cobalt silicide (CoSi) (No. 198), migration of the F interstitial
functional: r²SCAN+rVV10 + harmonic transition-state theory on rescaled r²SCAN geometries and vibrations
remark: not checked against measurements; most of the impurity would be trapped at vacancies, so a measured diffusivity would be lower
log10 of the diffusion coefficient in m²/s at 100 °C: -14.8
log10 of the diffusion coefficient in m²/s at 400 °C: -11.0
log10 of the diffusion coefficient in m²/s at 800 °C: -9.2
Arrhenius activation energy E_a of diffusion at 400 °C: 0.64 eV
base-10 logarithm of the Arrhenius prefactor for diffusion in m²/s at 400 °C: -6.2

Au-Al compound AuAl2 (No. 225), migration of the N interstitial
functional: RPBE + harmonic transition-state theory on rescaled r²SCAN geometries and vibrations
remark: not checked against measurements
log10 of the diffusion coefficient in m²/s at 100 °C: -11.4
log10 of the diffusion coefficient in m²/s at 400 °C: -9.5
log10 of the diffusion coefficient in m²/s at 800 °C: -8.6
Arrhenius activation energy E_a of diffusion at 400 °C: 0.32 eV
base-10 logarithm of the Arrhenius prefactor for diffusion in m²/s at 400 °C: -7.1